DFT results

formula; space group; case; functional; remark; lattice thermal conductivity within one 100 nm grain (a) [W/(m K)]; lattice thermal conductivity within one 100 nm grain (b) [W/(m K)]; lattice thermal conductivity within one 100 nm grain (c) [W/(m K)]
monoclinic Zn₂Si₂AsP₃; C2, no. 5; for T = 300 K; r²SCAN; -; 6.7; 6.3; 6.7
tetragonal TaGdNaKO₅; P4/nmm, no. 129; for T = 300 K; r²SCAN; -; 2.2; 2.2; 1.3
orthorhombic NbMg₂LaN₄; Pmn2₁, no. 31; for T = 600 K; r²SCAN; -; 3.8; 1.9; 2.8
monoclinic BaTlAsS₄; P2₁/m, no. 11; for T = 300 K; r2SCAN+rVV10; -; 0.35; 0.54; 0.35
BaNb2O3(PO4)2; R-3c; at 300 K; r²SCAN; -; 1.6; 1.6; 1.1
monoclinic zinc metaborate; C2/c, no. 15; for T = 300 K; r²SCAN; -; 5.0; 6.7; 11
orthorhombic MoPO₄; Cmcm, no. 63; for T = 300 K; r2SCAN+U; -; 16; 8.4; 12
rhombohedral Zr₇Ba₂O₁₆; R-3, no. 148; for T = 600 K; r²SCAN; -; 2.4; 2.4; 2.5
monoclinic CrSbS₄; C2/m, no. 12; for T = 600 K; r2SCAN+rVV10; -; 0.83; 9.7; 6.5
tetragonal ZrK₄Te₄; P4₂/nmc, no. 137; for T = 300 K; r2SCAN+rVV10; -; 0.42; 0.42; 0.33
orthorhombic manganese aluminum germanide; Pnma, no. 62; for T = 600 K; r²SCAN; -; 1.6; 1.9; 1.7
langasite-type Ga₂Ba₃Ge₄O₁₄; -; for T = 300 K; r²SCAN; -; 2.3; 2.3; 3.2
rhombohedral TiMn₃S₆; R3, no. 146; for T = 300 K; r²SCAN; "metallic, and in good metals electrons carry most of the heat; the lattice part leaves out scattering by electrons, so may be too high"; 2.1; 2.1; 2.7
orthorhombic Al₂BaTe₂Se₂; Cccm, no. 66; for T = 600 K; r2SCAN+rVV10; -; 1.0; 0.49; 0.46
hexagonal WTeSe; P-6m2, no. 187; for T = 600 K; r2SCAN+rVV10; -; 10; 10; 0.30
PtGaCrO6; P42nm; at 300 K; r²SCAN; "metallic, and in good metals electrons carry most of the heat; the lattice part leaves out scattering by electrons, so may be too high"; 11; 11; 12
tetragonal SnRhSbO₆; P4₂nm, no. 102; for T = 300 K; r²SCAN; -; 16; 16; 20
CuIrSiS4; Imma; at 300 K; r²SCAN; -; 7.2; 7.7; 5.9
MnV2Se2S2; C2/m; at 600 K; r²SCAN; -; 1.2; 2.1; 1.7
triclinic RuP₃O₉; P-1, no. 2; for T = 600 K; r²SCAN; -; 2.4; 2.4; 2.3
monoclinic TaMgLaSrO₆; Pc, no. 7; for T = 600 K; r²SCAN; -; 1.8; 1.6; 1.8
Cu2InBSe4; I-4; at 600 K; r²SCAN; -; 1.1; 1.1; 1.1
rhombohedral Mn₃NdBa₄O₁₂; R-3m, no. 166; for T = 300 K; r2SCAN+U; "metallic, and in good metals electrons carry most of the heat; the lattice part leaves out scattering by electrons, so may be too high"; 1.1; 1.1; 1.3
monoclinic Cu₂B₂Se₃S; C2, no. 5; for T = 300 K; r²SCAN; -; 3.2; 3.4; 3.2